{"compound": "Na2SiO3", "space_group": "Cmc21", "system": "P substituting for O (4-fold site), 1 in 18", "method": "DFT (LDA)", "unit-cell parameter a [Å]": 10.35, "unit-cell parameter b [Å]": 6.050, "lattice constant c [Å]": 4.979, "average distance from the impurity site to the 2 nearest atoms [Å]": 2.177, "lattice volume change on a per-atom basis [%]": 5.538}
{"compound": "Ti2NbN3", "space_group": "I4/mmm", "system": "V substituting for Nb, 1 in 5", "method": "DFT (PBEsol)", "unit-cell parameter a [Å]": 3.007, "lattice constant c [Å]": 12.74, "average distance from the impurity site to the 6 nearest atoms [Å]": 2.092, "lattice volume change on a per-atom basis [%]": -1.500}
{"compound": "orthorhombic SnSi3Ge4", "space_group": "Amm2, #38", "system": "antimony-on-tin substitution (Sb_Sn), doped at 1 in 4, biaxially strained by -2% in the (001) plane", "method": "DFT (PBE)", "unit-cell parameter a [Å]": 3.979, "unit-cell parameter b [Å]": 7.976, "lattice constant c [Å]": 11.76, "average distance from the impurity site to the 4 nearest atoms [Å]": 2.629, "lattice volume change on a per-atom basis [%]": 0.420}
{"compound": "rhombohedral Ti2RuNiSi2", "space_group": "R-3m, #166", "method": "DFT (LDA)", "unit-cell parameter a [Å]": 3.822, "lattice constant c [Å]": 21.03}
{"compound": "Nb2C", "space_group": "P-3m1", "system": "N substituting for C, 25% N", "method": "DFT (PBEsol)", "unit-cell parameter a [Å]": 3.109, "lattice constant c [Å]": 4.911, "average distance from the impurity site to the 6 nearest atoms [Å]": 2.170, "lattice volume change on a per-atom basis [%]": -0.653}
{"compound": "TiTaSi4", "space_group": "C2", "system": "Zr substituting for Ti, 1 in 5", "method": "DFT (r2SCAN)", "unit-cell parameter a [Å]": 3.551, "unit-cell parameter b [Å]": 13.90, "lattice constant c [Å]": 3.584, "average distance from the impurity site to the 10 nearest atoms [Å]": 2.724, "lattice volume change on a per-atom basis [%]": 1.931}
{"compound": "In5AlP4As2", "space_group": "P3m1", "method": "DFT (r2SCAN)", "unit-cell parameter a [Å]": 4.163, "lattice constant c [Å]": 20.53}
{"compound": "yttrium(III) fluoride (YF3)", "space_group": "Pm-3m", "system": "Mn at the Y position, 1 out of 8", "method": "DFT (r2SCAN)", "unit-cell parameter a [Å]": 4.296, "average distance from the impurity site to the 6 nearest atoms [Å]": 1.998, "lattice volume change on a per-atom basis [%]": -3.697}
{"compound": "Cd5S2SeTe2", "space_group": "Cm", "system": "I substituting for S (site 2 of 2), 1 in 6", "method": "DFT (r2SCAN)", "unit-cell parameter a [Å]": 7.708, "unit-cell parameter b [Å]": 4.447, "lattice constant c [Å]": 18.27, "average distance from the impurity site to the 4 nearest atoms [Å]": 3.081, "lattice volume change on a per-atom basis [%]": 3.946}
{"compound": "KAlGeO4", "space_group": "P31c", "system": "Si substituting for Al, 16.7% Si", "method": "DFT (PBEsol)", "unit-cell parameter a [Å]": 5.263, "lattice constant c [Å]": 8.976, "average distance from the impurity site to the 4 nearest atoms [Å]": 1.639, "lattice volume change on a per-atom basis [%]": -0.002}
{"compound": "monoclinic Sc3In2N5", "space_group": "C2/m, #12", "system": "zinc-on-indium substitution (Zn_In), 1 in every 6 substituted", "method": "DFT (PBE)", "unit-cell parameter a [Å]": 10.66, "unit-cell parameter b [Å]": 3.256, "lattice constant c [Å]": 7.939, "average distance from the impurity site to the 6 nearest atoms [Å]": 2.328, "lattice volume change on a per-atom basis [%]": -1.139}
{"compound": "marcasite FeTe2", "system": "bismuth-on-tellurium substitution (Bi_Te), 1 in every 16 substituted", "method": "DFT (r2SCAN)", "unit-cell parameter a [Å]": 5.297, "unit-cell parameter b [Å]": 6.260, "lattice constant c [Å]": 3.848, "average distance from the impurity site to the 3 nearest atoms [Å]": 2.637, "lattice volume change on a per-atom basis [%]": 0.339}
{"compound": "bcc Li", "method": "DFT (PBE)", "unit-cell parameter a [Å]": 3.432, "observed": "a = 3.49 Å (bcc)"}
{"compound": "SnGe3", "space_group": "P-6m2", "system": "Bi substituting for Sn, 12.5% Bi", "method": "DFT (r2SCAN)", "unit-cell parameter a [Å]": 4.194, "lattice constant c [Å]": 13.73, "average distance from the impurity site to the 4 nearest atoms [Å]": 2.783, "lattice volume change on a per-atom basis [%]": 1.282}
{"compound": "Sb4As3Br3", "space_group": "P-1", "method": "PBE+D3(BJ)", "unit-cell parameter a [Å]": 4.032, "unit-cell parameter b [Å]": 7.311, "lattice constant c [Å]": 9.661}
{"compound": "orthorhombic PbTiO3", "space_group": "Cmm2, #35", "system": "chlorine-on-oxygen substitution (Cl_O) (2-fold site), doped at 1 in 24, biaxially strained by -2.4% in the (110) plane", "method": "DFT (PBE)", "unit-cell parameter a [Å]": 5.298, "unit-cell parameter b [Å]": 5.632, "lattice constant c [Å]": 4.637, "average distance from the impurity site to the 2 nearest atoms [Å]": 2.366, "lattice volume change on a per-atom basis [%]": 2.377}
{"compound": "monoclinic WMoS3Te", "space_group": "Pm, #6", "method": "r2SCAN+D3(BJ)", "unit-cell parameter a [Å]": 5.611, "unit-cell parameter b [Å]": 3.264, "lattice constant c [Å]": 6.792, "ρ [g/cc]": 6.974, "average distance from each atom to its closest neighbor [Å]": 2.448, "conventional unit cell angle β [°]": 105.5}
{"compound": "monoclinic Ge2Sb4Se3Te5", "space_group": "Pm, #6", "method": "rev-vdW-DF2", "unit-cell parameter a [Å]": 7.234, "unit-cell parameter b [Å]": 4.194, "lattice constant c [Å]": 13.72}
{"compound": "rhombohedral TlGaGe2Te2", "space_group": "R3m, #160", "method": "PBE+D3(BJ)", "unit-cell parameter a [Å]": 4.164, "lattice constant c [Å]": 35.39, "ρ [g/cc]": 6.324, "average distance from each atom to its closest neighbor [Å]": 2.614, "mean spacing of neighbouring layers [Å]": 11.80}
{"compound": "W2MoSi6", "space_group": "C222", "system": "Re substituting for Mo, 1 in 4", "method": "DFT (r2SCAN)", "unit-cell parameter a [Å]": 4.568, "unit-cell parameter b [Å]": 7.945, "lattice constant c [Å]": 6.611, "average distance from the impurity site to the 10 nearest atoms [Å]": 2.617, "lattice volume change on a per-atom basis [%]": -0.104}
{"compound": "Hf2SSe2Te", "space_group": "P3m1", "system": "I substituting for Te, 1 in 4", "method": "r2SCAN+D3(BJ)", "unit-cell parameter a [Å]": 3.761, "lattice constant c [Å]": 12.61, "average distance from the impurity site to the 3 nearest atoms [Å]": 2.934, "lattice volume change on a per-atom basis [%]": -0.264}
{"compound": "monoclinic MgZn2O3", "space_group": "P21, #4", "method": "DFT (PBE)", "unit-cell parameter a [Å]": 3.297, "unit-cell parameter b [Å]": 5.264, "lattice constant c [Å]": 8.677}
{"compound": "tetragonal WMo2", "space_group": "I4/mmm, #139", "system": "niobium-on-tungsten substitution (Nb_W), 1 in every 9 substituted", "method": "DFT (PBEsol)", "unit-cell parameter a [Å]": 3.139, "lattice constant c [Å]": 9.423, "average distance from the impurity site to the 8 nearest atoms [Å]": 2.734, "lattice volume change on a per-atom basis [%]": 0.402}
{"compound": "rock-salt TiN", "space_group": "Fm-3m", "system": "Cl substituting for N, 1 in 16", "method": "DFT (PBEsol)", "unit-cell parameter a [Å]": 4.260, "average distance from the impurity site to the 6 nearest atoms [Å]": 2.361, "lattice volume change on a per-atom basis [%]": 4.016}